Within r²SCAN+rVV10, melt-quenched amorphous SiCaOxNy (Si:Ca = 89:11, O:N = 48:52) (remark: a learned potential made the glass) is found to have an electronic dielectric constant of 3.24 and a static dielectric constant of 7.46.

Within r²SCAN+rVV10, amorphous Sb55Ge8S37 (remark: a learned potential made the glass; its conductivities tend to be high) is found to have a Cahill-Pohl minimum thermal conductivity at 300 K of 0.32 W/(m K), a Cahill-Pohl minimum thermal conductivity at high temperature of 0.33 W/(m K), a longitudinal speed of sound of 2.64 km/s and a transverse speed of sound of 1.46 km/s.

Within HSE, antisite Si on the O site in melt-quenched amorphous Si₀.₄N₀.₄O₀.₂ (site-averaged) (remark: this method missed its lab check in oxides; a learned potential made the glass) is found to have a vertical level above valence band (charge +2 to +1) of 3.12 eV, a vertical level below conduction band (charge +2 to +1) of 1.56 eV, a vertical level above valence band (charge +1 to +2) of 0.17 eV, a vertical level below conduction band (charge +1 to +2) of 4.49 eV, a vertical level above valence band (charge +1 to 0) of 3.35 eV and a vertical level below conduction band (charge +1 to 0) of 1.30 eV.

Within HSE, a Ce-for-Zr substitution in melt-quenched amorphous O₀.₆₆₆₇Zr₀.₃₃₃₃ (site-averaged) (remark: this method failed its lab check; a learned potential made the glass; the carrier often lies away from the defect) is found to have a transition level above valence band (+1/0) of 0.81 eV and a transition level below conduction band (+1/0) of 4.40 eV.

Within r²SCAN+rVV10, amorphous Si25Te75 (remark: a learned potential made the glass) is found to have a harmonic heat capacity (100 K) of 0.171 J/(g K), a harmonic heat capacity (150 K) of 0.198 J/(g K), a harmonic heat capacity (200 K) of 0.213 J/(g K), a harmonic heat capacity (250 K) of 0.222 J/(g K), a harmonic heat capacity (300 K) of 0.228 J/(g K) and a harmonic heat capacity (400 K) of 0.234 J/(g K).

A F-for-O substitution in melt-quenched amorphous O₀.₆Y₀.₄ was studied in HSE (remark: this method failed its lab check; a learned potential made the glass; the carrier often lies away from the defect), where its standard deviation over sites of the transition level above valence band (+1/0) equals 0.15 eV, its standard deviation over sites of the transition level above valence band (0/-1) equals 0.21 eV and its standard deviation over sites of the transition level above valence band (+1/-1) equals 0.16 eV.

melt-quenched amorphous Al₀.₄₈Si₀.₄₂Mg₀.₁O₁.₆₆ was studied in r²SCAN (remark: a learned potential made the glass), where its formation energy equals -3.005 eV/atom.

Within r²SCAN+rVV10, melt-quenched amorphous In₀.₇Ge₀.₃O₁.₆₅ (remark: a learned potential made the glass; this method failed its lab check; its conductivities tend to be low) is found to have a Allen-Feldman thermal conductivity at 300 K of 0.712 W/(m K) and a thermal diffusivity at 300 K of 0.290 mm²/s.

melt-quenched amorphous SiCaMgOxNy (Si:Ca:Mg = 72:17:11, O:N = 41:59) was studied in r²SCAN+rVV10 (remark: a learned potential made the glass; this method failed its lab check; its conductivities tend to be low), where its Allen-Feldman thermal conductivity (600 K) equals 1.32 W/(m K).

Within r²SCAN+rVV10, melt-quenched amorphous Ti₀.₃₉Si₀.₃₇Hf₀.₂₄O₂ (remark: a learned potential made the glass; this method failed its lab check; its conductivities tend to be low) is found to have a Allen-Feldman thermal conductivity at 300 K of 0.811 W/(m K) and a thermal diffusivity at 300 K of 0.360 mm²/s.

Within r²SCAN+rVV10, melt-quenched amorphous Al₀.₄₂Mg₀.₂₄Hf₀.₂₂Y₀.₁₂O₁.₄₉ (remark: a learned potential made the glass) is found to have a harmonic heat capacity (500 K) of 0.594 J/(g K) and a harmonic heat capacity (600 K) of 0.618 J/(g K).

Within r²SCAN+rVV10, melt-quenched amorphous Sb₁₂Te₈₈ (remark: a learned potential made the glass; this method failed its lab check; its conductivities tend to be low) is found to have a Allen-Feldman thermal conductivity (600 K) of 0.158 W/(m K).

Within r²SCAN, melt-quenched amorphous Zr₀.₇₂Si₀.₁₃Ti₀.₁Al₀.₀₅O₁.₉₇₅ (remark: a learned potential made the glass) is found to have a static dielectric constant of 20.826.

glassy 55In2O3·45SiO2 was studied in r²SCAN+rVV10 (remark: a learned potential made the glass), where its density equals 5.51 g/cm³.

melt-quenched amorphous Si–H (65 at.% Si and 35 at.% H, ρ = 2.146 g/cm³) was studied in r²SCAN+rVV10 (remark: a learned potential made the glass), where its Cahill-Pohl minimum thermal conductivity at 300 K equals 1.1 W/(m K), its Cahill-Pohl minimum thermal conductivity at high temperature equals 1.4 W/(m K), its longitudinal speed of sound equals 6.94 km/s and its transverse speed of sound equals 3.85 km/s.

melt-quenched amorphous N₁₇W₆₂Zr₂₁ was studied in r²SCAN (remark: a learned potential made the glass; some cells are partly ordered), where its harmonic heat capacity (500 K) equals 0.176 J/(g K) and its harmonic heat capacity (600 K) equals 0.178 J/(g K).